DFT results

hexagonal In$_3$Ir$_2$Sc$_3$ [P$\bar{6}$2m, #189], neutral scandium-on-iridium antisite (Sc$_\text{Ir}$), 24-atom supercell, elemental reference states | SevenNet-0 (machine-learned potential) (remark: doubtful) | defect formation energy 1.46 eV